Relaxed structures from a DFT study of randomly placed N atoms on Ni sites in Ni2Al3 (P-3m1); 6.0 per 100 lattice sites, or 15% of the Ni sites

They can include metastable forms, forms that only their symmetry keeps from distorting, and reference structures, such as a clean host or a free molecule. Many lattices were held, and may come from another functional. Learned potentials proposed many of the starting structures, and made any amorphous part.

A periodic cell (120 Al, 12 N and 68 Ni atoms), relaxed in PBEsol with the lattice free:
200
Lattice="-5.9643 10.2499 4.9727 11.8519 6.779 0.0214 -2.0088 3.4026 -14.9134" pbc="T T T"
Ni 1.956 5.663 -14.273
Ni 7.718 9.083 -14.188
Al 2.112 7.902 -13.363
Al -0.073 4.57 -13.198
Al -2.098 7.996 -13.176
Al 5.525 8.1 -13.199
Al 7.805 11.355 -13.18
N 3.735 8.984 -13.08
Al 3.918 10.969 -13.091
Al 2.037 5.65 -11.825
Al -4.181 9.087 -11.828
Al 7.727 9.04 -11.718
Al 5.792 12.441 -11.718
Al -2.074 5.843 -11.648
Al 0.25 8.986 -11.641
Al 1.901 12.347 -11.586
N 1.805 7.623 -11.481
N -2.658 7.909 -11.303
Al 3.506 8.733 -11.25
Ni 0.003 4.653 -10.765
Ni -3.977 11.285 -10.696
Ni 7.823 11.432 -10.729
Ni -2.058 14.724 -10.707
Ni 5.777 14.737 -10.738
Ni 3.855 18.181 -10.673
Ni 5.807 7.915 -10.595
Ni -0.114 11.119 -10.605
Ni 3.869 11.253 -10.599
Ni 1.896 14.747 -10.624
Al -2.027 3.489 -10.27
Al 0.432 6.853 -10.127
Al -3.927 7.157 -9.989
Al -5.963 10.216 -10.023
Al -4.032 13.611 -9.984
Al 3.88 13.579 -9.958
Al -2.269 9.598 -9.91
Al 5.916 10.228 -9.918
Al -0.094 13.56 -9.94
Al 1.881 17.047 -9.9
Al 3.955 6.628 -9.58
Al 1.947 10.21 -9.584
Ni -2.077 12.329 -9.259
Ni 6.024 12.571 -9.258
Ni 7.948 9.174 -9.227
Ni -6.029 12.493 -9.245
Ni 1.908 12.517 -9.178
Ni 3.904 15.907 -9.216
Ni -0.14 15.97 -9.226
Ni -0.007 8.922 -9.141
Ni 4.008 9.058 -9.058
N -3.316 8.449 -8.641
Al -0.373 4.653 -8.313
Al 8.119 11.505 -8.276
Al -2.02 14.745 -8.283
N -2.008 5.677 -8.209
N 2.796 5.956 -8.203
Al 6.006 7.909 -8.158
Al -0.106 11.293 -8.214
Al -4.072 11.439 -8.238
Al 4.017 11.407 -8.192
Al 1.889 14.807 -8.202
Al 5.806 14.753 -8.229
Al 3.822 18.225 -8.208
Al -1.737 7.563 -8.111
Al 2.104 7.904 -8.105
Al 0.029 2.335 -6.75
Al -3.806 8.957 -6.806
Al -5.99 12.539 -6.761
Al -2.066 12.472 -6.805
Al 1.967 12.549 -6.756
Al 6.069 12.526 -6.763
Al -0.077 16.038 -6.775
Al 1.774 5.72 -6.669
Al -0.079 9.002 -6.734
Al 4.014 9.06 -6.651
Al 7.94 9.148 -6.738
Al 3.913 15.982 -6.747
Al -2.007 5.668 -6.356
Ni -0.087 11.351 -5.856
Ni 1.925 7.921 -5.764
Ni -4.006 11.335 -5.792
Ni 4.005 11.423 -5.849
Ni -1.996 14.79 -5.843
Ni 5.978 14.825 -5.773
Ni 1.96 14.851 -5.768
Ni 0.029 4.547 -5.679
Ni 5.933 7.869 -5.738
Ni 9.856 7.941 -5.716
Ni 3.886 18.197 -5.729
Ni -1.95 7.958 -5.554
Ni 7.874 11.353 -5.613
Al 1.99 10.264 -5.454
Al -0.013 13.646 -5.3
Al 5.866 10.215 -5.151
Al 3.953 13.655 -5.225
Al 4.052 6.677 -5.134
Al 7.838 6.738 -5.06
Al -3.991 13.74 -5.093
Al -1.986 10.273 -4.95
Al 2.06 3.491 -4.937
Al -5.98 10.305 -4.936
Al 1.93 17.096 -4.938
Al -3.993 6.846 -4.836
Al 0.016 6.856 -4.783
Al 9.827 10.181 -4.835
Ni 0.003 2.315 -4.263
Ni 0.091 9.189 -4.338
Ni -1.98 12.585 -4.348
Ni -5.995 12.669 -4.292
Ni 0.075 15.789 -4.295
Ni 3.893 15.855 -4.272
Ni 2.082 5.789 -4.232
Ni 7.745 9.025 -4.243
Ni -3.968 9.154 -4.247
Ni 5.789 12.452 -4.242
Ni -1.985 5.703 -4.077
Al 0.367 11.485 -3.576
Al 2.269 8.305 -3.529
N 5.738 5.014 -3.431
Al 3.732 11.334 -3.285
Al -3.92 11.511 -3.26
Al 2.046 14.331 -3.3
Al 0.069 4.595 -3.186
Al 9.814 7.912 -3.235
Al 5.501 8.338 -3.223
N 3.844 9.381 -3.164
Al 7.795 11.344 -3.181
N 2.063 12.364 -3.178
Al -1.896 14.697 -3.219
Al 5.871 14.76 -3.239
Al 3.918 18.225 -3.243
Al 3.852 4.555 -3.15
Al -1.897 8.08 -3.145
Al 0.189 15.743 -1.878
Al -0.06 2.314 -1.756
Al 7.786 9.064 -1.778
Al -3.967 9.184 -1.77
N -0.033 11.225 -1.755
Al -1.628 12.395 -1.755
Al 3.864 15.889 -1.792
Al -1.986 5.73 -1.719
Al 5.759 5.717 -1.659
Al 1.87 6.094 -1.731
N 1.839 8.091 -1.714
Al 0.167 9.227 -1.675
Al 5.753 12.453 -1.744
N -1.147 14.329 -1.49
Al 1.615 12.189 -1.362
Al 3.49 9.076 -1.346
Ni 3.745 4.586 -0.774
Ni 9.814 7.949 -0.765
Ni 5.751 7.963 -0.772
Ni -3.858 11.483 -0.767
Ni 5.862 14.779 -0.754
Ni 0.02 4.649 -0.728
Ni -1.905 8.054 -0.712
Ni 7.82 11.348 -0.738
Ni 2.001 14.65 -0.728
Ni 3.78 11.316 -0.493
Al 7.804 6.791 -0.238
Al -3.99 6.88 -0.085
Al -5.966 10.292 -0.078
Al 1.904 3.369 0.021
Al 11.775 6.797 0.002
Al 5.841 10.22 -0.015
Al 9.799 10.214 -0.016
Al 3.9 6.778 0.118
Al -1.922 10.286 0.057
Al 3.929 13.614 0.084
Al 0 6.872 0.165
Al -0.202 13.911 0.175
Al 1.954 10.225 0.633
Ni -0.078 2.312 0.727
Ni -2.058 5.714 0.681
Ni 7.762 8.971 0.71
Ni -3.988 9.147 0.695
Ni 5.893 12.506 0.73
Ni 3.832 15.908 0.724
Ni 1.962 5.598 0.844
Ni -2.101 12.487 0.831
Ni -0.06 9.089 0.898
Ni 1.917 12.613 0.881
Ni 4.023 8.995 0.955
Al -2.053 7.971 1.748
Al 7.791 11.292 1.701
Al -4.095 11.369 1.742
Al -0.116 11.454 1.746
Al 5.879 14.815 1.723
Al 1.94 7.832 1.807
Al 1.72 14.833 1.782
Al 4.029 11.344 1.887
Al -4.004 9.101 3.21
Al -2.115 12.489 3.217
Al 5.89 12.551 3.236
Al 3.877 15.882 3.203
Al 0.001 9.019 3.258
Al 1.955 12.456 3.251
Ni -4.038 11.36 4.239
Ni 1.915 14.761 4.215
Al -0.097 13.644 4.71

A periodic cell (120 Al, 12 N and 68 Ni atoms), relaxed in PBEsol with the lattice free:
200
Lattice="3.9626 -6.8251 9.8153 -11.8914 -6.8713 -0.0318 5.9626 -10.3802 -9.9257" pbc="T T T"
Al -5.84 -17.166 -9.895
Ni 4.028 -11.478 -9.224
N -2.529 -14.636 -8.602
Al -3.936 -16.016 -8.255
Al 2.093 -12.641 -8.331
Al -2.068 -12.72 -8.249
Al 3.942 -9.27 -8.165
Al -0.006 -11.839 -6.915
Al -3.949 -18.366 -6.847
Al -6.018 -14.947 -6.762
Al -1.981 -14.919 -6.741
Al 1.998 -14.893 -6.715
Al 3.994 -11.49 -6.703
N -0.04 -10.024 -6.34
Ni -0.01 -16.117 -5.975
Ni 2.04 -12.626 -5.995
Ni -4.044 -16.119 -5.822
Ni 6.034 -12.635 -5.778
Ni -1.939 -12.692 -5.748
Ni -5.936 -12.643 -5.735
Ni 3.834 -9.227 -5.676
Al -2.004 -17.183 -5.313
Al 2.008 -17.099 -5.161
Al -3.962 -13.843 -5.218
Al -1.624 -10.355 -5.222
Al 1.547 -10.338 -5.194
Al 0.14 -13.83 -5.112
Al 5.846 -10.369 -5.071
Al -3.928 -20.625 -5.021
Al -7.877 -13.768 -4.982
Al -5.877 -10.373 -4.996
Al 3.965 -13.61 -4.938
Al 0.019 -6.97 -4.878
Ni -4.009 -18.271 -4.371
Ni 0.022 -18.176 -4.404
Ni -5.869 -14.987 -4.295
Ni 5.977 -14.878 -4.284
Ni -3.786 -11.585 -4.292
Ni -7.883 -11.486 -4.261
Ni -1.948 -8.17 -4.306
Ni 2.032 -8.035 -4.259
Al -1.946 -19.357 -3.669
N 0.688 -11.035 -3.543
Al -0.247 -15.872 -3.37
N 0.91 -14.215 -3.387
N 3.786 -12.473 -3.388
Al -3.738 -16.037 -3.318
Al 4.04 -16.04 -3.272
N -2.04 -15.053 -3.303
Al -2.024 -13.082 -3.334
Al -5.874 -12.666 -3.289
Al 5.865 -12.648 -3.269
Al 1.882 -12.541 -3.29
Al -3.97 -9.293 -3.306
Al -7.887 -9.181 -3.257
Al 0.167 -9.185 -3.212
Al 3.94 -9.07 -3.243
Al -1.958 -5.865 -3.197
Al 2.013 -5.783 -3.218
Al 4.033 -18.342 -1.887
Al -1.984 -8.334 -1.937
Al -2.059 -21.327 -1.791
N -2.043 -19.374 -1.837
Al -0.234 -18.581 -1.782
Al -3.774 -18.433 -1.803
Al -5.81 -14.965 -1.84
Al 1.789 -14.861 -1.783
Al 6 -14.876 -1.769
Al -3.882 -11.554 -1.834
Al -7.91 -11.451 -1.82
Al -0.013 -11.497 -1.783
Al -5.854 -8.019 -1.832
Al 0.121 -4.468 -1.751
N 0.976 -20.196 -1.688
Al 3.947 -11.595 -1.731
Al 1.916 -7.971 -1.663
Al -1.952 -15.019 -1.474
N -2.078 -6.489 -1.401
Ni 3.895 -16.058 -0.865
Ni 4.034 -9.247 -0.897
Ni 0.006 -16.235 -0.759
Ni 8.005 -15.952 -0.793
Ni -5.909 -12.627 -0.832
Ni -1.924 -12.626 -0.808
Ni 6.008 -12.618 -0.761
Ni -7.893 -9.161 -0.8
Ni -3.972 -9.248 -0.844
Ni -0.014 -9.18 -0.791
Ni -5.84 -5.717 -0.802
Ni 1.915 -5.685 -0.779
Ni -3.942 -16.127 -0.725
Ni 1.958 -12.645 -0.681
Ni 0.079 -2.196 -0.726
Al 2.006 -10.319 -0.327
Al 3.947 -6.914 -0.272
Al -7.941 -6.777 -0.251
Al 5.965 -17.188 -0.157
Al 1.994 -17.316 -0.063
Al -5.953 -10.349 -0.107
Al -1.956 -10.273 -0.075
Al -3.486 -6.877 -0.07
Al -0.62 -6.853 -0.127
Al 0.138 -20.676 -0.012
Al -3.962 -13.775 -0.022
Al 3.964 -13.756 -0.012
Al -9.861 -10.281 -0.009
Al 5.939 -10.331 -0.036
Al -1.917 -3.433 -0.034
Al -2.006 -17.253 0.146
Al 0.015 -13.771 0.055
Al 7.9 -13.74 0.202
Ni 3.961 -18.476 0.495
Ni -1.955 -21.764 0.609
Ni -6.025 -14.901 0.625
Ni -7.952 -11.551 0.628
Ni -3.914 -11.448 0.633
Ni -5.838 -7.974 0.559
Ni -4.028 -18.319 0.708
Ni 0.009 -18.301 0.722
Ni 2.012 -14.947 0.695
Ni 5.875 -14.941 0.719
Ni 3.918 -11.399 0.698
Ni 0.046 -11.346 0.703
Ni -9.838 -7.992 0.692
Ni 0.063 -4.61 0.706
Ni -3.96 -4.516 0.666
Ni -1.974 -14.889 0.792
N -2.03 -7.244 1.27
Al -1.934 -19.506 1.586
Al -5.953 -12.607 1.625
Al -7.859 -9.162 1.593
Al -3.993 -9.168 1.604
Al 0.423 -9.038 1.603
Al 3.761 -9.042 1.628
Al 1.963 -6.017 1.63
Al -5.755 -5.795 1.596
Al 3.963 -16.187 1.661
Al -4.018 -16.019 1.709
Al 0.043 -16.044 1.691
Al -1.924 -12.566 1.672
Al 1.995 -12.514 1.701
Al 5.863 -12.522 1.7
N 2.083 -8 1.652
Al -0.002 -2.289 1.711
Al -1.971 -5.424 1.829
Al -3.96 -18.335 3.115
Al 0.032 -18.343 3.106
Al -6.013 -14.894 3.105
Al 1.933 -14.787 3.103
Al 6.028 -14.776 3.113
Al -7.971 -11.492 3.084
Al -3.929 -11.442 3.078
Al -5.911 -8.016 3.051
Al -1.914 -7.861 3.097
Al -1.938 -14.886 3.157
Al 0.033 -11.384 3.16
Al 3.95 -11.354 3.187
Al 0.117 -4.565 3.194
Al 2.032 -7.966 3.479
Ni -7.922 -9.162 3.972
Ni -3.906 -9.075 4.048
Ni 0.122 -16.094 4.113
Ni -3.948 -16.028 4.134
Ni -5.925 -12.569 4.089
Ni -1.937 -12.561 4.126
Ni -0.015 -9.087 4.138
Ni 2.026 -12.604 4.17
Ni 5.923 -12.587 4.159
Ni 3.989 -9.145 4.24
Ni 2.016 -5.675 4.248
Ni -1.955 -5.567 4.269
Al -5.916 -10.228 4.735
Al -3.941 -13.719 4.806
Al -5.928 -17.176 4.888
Al 0.026 -13.753 4.89
Al -7.885 -13.686 4.919
Al -1.963 -10.252 4.883
Al 1.996 -10.277 4.973
Al -0.008 -6.803 4.951
Ni -3.929 -11.392 5.472
Ni -5.918 -14.861 5.552
Ni -1.961 -14.887 5.552
Ni -7.874 -11.375 5.6
Ni 0.039 -11.436 5.613
Ni -2.073 -7.959 5.639
Ni 3.951 -11.454 5.667
Ni 2.009 -7.941 5.746
Al -1.962 -12.566 6.55
Al -5.918 -12.5 6.504
Al -4.165 -9.142 6.562
Al 0.022 -9.087 6.592
Al 4.011 -9.051 6.649
Al 2.034 -5.608 6.684
Al -3.976 -11.438 7.949
Al -5.816 -14.747 8.015
Al -0.018 -11.369 8.033
Al 2.013 -7.906 8.12
N -5.18 -12.892 8.208
Ni 0.029 -9.132 9.016
Al -2.055 -10.316 9.747

A periodic cell (120 Al, 12 N and 68 Ni atoms), relaxed in PBEsol with the lattice free:
200
Lattice="4.077 -6.9238 9.9463 9.902 -3.3739 -9.762 9.9486 10.1636 4.9146" pbc="T T T"
Al 9.981 -1.234 -6.579
Al 15.942 2.622 -6.254
Ni 7.989 -2.175 -5.572
Ni 11.944 -2.199 -5.564
Ni 13.941 1.351 -5.563
Al 9.967 -3.409 -4.775
Al 13.902 -3.382 -4.822
Al 11.917 0.076 -4.842
Al 11.956 -6.854 -4.722
Al 17.956 3.407 -4.605
Ni 6.012 -1.054 -4.219
Ni 11.951 -4.547 -4.08
Ni 9.928 -1.097 -4.113
Ni 13.948 -1.08 -4.145
Ni 11.97 2.249 -4.056
Ni 17.943 5.686 -4.054
Ni 15.948 2.191 -3.963
Al 9.965 -5.735 -3.076
Al 11.951 -2.258 -3.1
Al 15.743 -2.305 -3.051
Al 7.955 -2.237 -3.14
Al 10.034 1.124 -3.068
Al 13.948 1.122 -3.088
Al 13.938 -5.722 -3.014
Al 17.891 1.166 -3.016
Al 16.12 4.39 -2.98
Al 19.94 4.52 -3.044
Al 13.943 5.55 -1.778
Al 7.991 -4.614 -1.677
Al 5.953 -1.145 -1.699
Al 11.957 -4.587 -1.62
Al 9.969 -1.17 -1.626
Al 13.892 -1.158 -1.594
Al 8.025 2.048 -1.639
Al 11.976 2.166 -1.628
Al 15.906 2.173 -1.551
Al 17.976 5.677 -1.603
Al 15.854 -4.612 -1.468
Ni 11.886 4.482 -0.853
Ni 3.9 -2.369 -0.757
Ni 5.977 1.239 -0.833
Ni 8.009 -2.343 -0.719
Ni 15.922 -2.252 -0.686
Ni 9.952 -5.757 -0.63
Ni 11.975 -2.334 -0.623
Ni 17.957 0.993 -0.637
Ni 9.944 1.096 -0.599
Ni 13.932 1.06 -0.587
Ni 15.967 4.482 -0.584
Ni 19.941 4.468 -0.595
Ni 13.877 -5.762 -0.525
Al 5.959 -3.411 -0.212
Al 4.015 0.002 -0.203
Al 7.834 -0.105 -0.022
Al 0.04 0.014 0.037
Al 13.94 3.354 0.019
Al 15.946 6.793 0.012
Al 9.936 -3.452 0.125
Al 11.913 -0.068 0.128
Al 15.944 -0.055 0.141
Al 17.944 3.31 0.103
Al 9.839 3.392 0.105
Al 11.92 -6.932 0.172
Al 15.97 -6.803 0.189
Al 14.133 -3.54 0.414
Ni 17.953 -1.315 0.729
Ni 2.104 -1.123 0.746
Ni 4.129 2.339 0.702
Ni 13.943 5.638 0.69
Ni 9.902 5.661 0.72
Ni 11.927 -4.602 0.776
Ni 7.881 -4.548 0.77
Ni 7.861 2.169 0.765
Ni 11.926 2.23 0.761
Ni 15.929 2.203 0.845
Ni 17.912 5.617 0.813
Ni 13.953 -1.174 0.855
Ni 9.822 -1.127 0.866
Ni 19.928 2.141 0.857
Ni 14.028 -7.902 0.986
Al 11.932 4.524 1.456
Al 7.698 -2.224 1.744
Al 4.281 -2.14 1.715
N 6.018 -1.119 1.714
Al 5.954 0.895 1.721
Al 2.128 1.155 1.708
Al 13.923 7.86 1.724
Al 9.831 -5.807 1.78
Al 11.889 -2.309 1.762
Al 17.924 1.018 1.812
Al 9.937 1.172 1.797
Al 13.848 1.17 1.848
Al 15.86 4.496 1.833
Al 12.017 -9.143 1.907
Al 15.972 -2.271 1.87
Al 21.922 0.9 1.913
Al 7.96 4.605 1.86
Al 13.931 -5.549 2.075
N 15.126 -4.015 2.133
Al 18.316 -1.26 3.106
Al 11.638 -4.508 3.173
Al 9.857 -1.322 3.244
Al 2.1 -1.168 3.209
Al 13.715 -1.153 3.249
Al 4.07 2.348 3.168
Al 7.928 2.328 3.181
Al 11.894 8.956 3.193
Al 10.022 -8.054 3.299
Al 7.94 -4.528 3.259
Al 15.925 2.106 3.277
Al 19.928 2.083 3.312
Al 11.787 2.551 3.346
N 11.919 4.514 3.293
Al 10.179 5.465 3.303
Al 13.673 5.463 3.279
N 19.886 -2.336 3.426
Al 21.688 -1.425 3.422
Al 6.03 -1.141 3.549
N 9.86 1.975 3.502
Al 16.252 -4.172 3.596
N 16.815 -2.235 3.727
N 13.16 -5.434 3.83
Ni 11.879 -2.294 4.23
Ni 15.854 4.411 4.247
Ni 6.001 -5.774 4.288
Ni 9.887 -5.788 4.261
Ni 4.018 -2.318 4.295
Ni 7.962 -2.276 4.321
Ni 17.948 0.926 4.274
Ni 13.89 1.047 4.278
Ni 6.025 1.132 4.256
Ni 8.06 4.593 4.305
Ni 9.978 7.811 4.254
Ni 21.845 0.874 4.391
Al 16.035 -0.544 4.715
Al 6.056 3.411 4.849
Al 12.142 -6.684 4.885
Al 17.886 3.275 4.909
Al 7.97 -6.965 4.981
Al 13.667 -3.94 4.994
Al 5.995 -3.477 5.042
Al 9.954 -3.535 4.995
Al 11.863 -0.053 4.974
Al 8.066 0.21 5.237
Al 9.728 2.994 5.158
Al 13.982 3.307 5.17
Al 11.976 6.684 5.176
Al 17.97 -3.176 5.343
Al 19.765 -0.371 5.33
Ni 7.981 -4.659 5.721
Ni 9.935 -1.279 5.668
Ni 13.896 -1.338 5.687
Ni 15.96 1.987 5.695
Ni 14.068 5.665 5.749
Ni 4.025 -4.644 5.75
Ni 6.017 -1.137 5.836
Ni 19.877 2.046 5.753
Ni 12.065 2.14 5.811
Ni 9.975 5.487 5.772
N 18.604 -1.645 6.332
N 8.636 1.81 6.262
N 12.638 -4.441 6.594
Al 9.917 -5.812 6.711
Al 15.619 -2.6 6.707
Al 11.985 -2.516 6.715
Al 7.915 -2.378 6.733
Al 13.988 0.922 6.716
Al 17.889 1.109 6.748
Al 12.006 4.413 6.666
Al 15.979 4.401 6.724
Al 6.011 -5.792 6.761
Al 10.247 0.915 6.763
Al 9.801 -1.21 8.077
Al 8.091 2.101 8.076
Al 4.015 -4.658 8.24
Al 8 -4.619 8.183
Al 14.075 -1.251 8.198
Al 15.898 2.107 8.206
Al 12.062 2.182 8.212
Al 10.069 5.545 8.189
Al 13.985 5.603 8.176
N 11.407 -2.132 8.556
Ni 10.065 1.002 9.103
Ni 6.047 -5.761 9.228
Ni 8.045 -2.425 9.21
Ni 13.944 0.902 9.209
Ni 17.983 0.916 9.168
Ni 12.029 4.412 9.22
Al 11.91 -0.51 9.639
Al 10.294 -3.336 9.658
Al 7.933 -0.175 9.765
Al 15.998 -0.149 9.923
Al 10.057 3.228 9.938
Al 13.977 3.22 9.954
Ni 12.016 1.951 10.627
Ni 15.958 2.093 10.662
Al 10.107 0.612 11.338
Al 8.568 -2.248 11.62
N 10.384 -1.325 11.574
Al 13.938 0.91 11.73
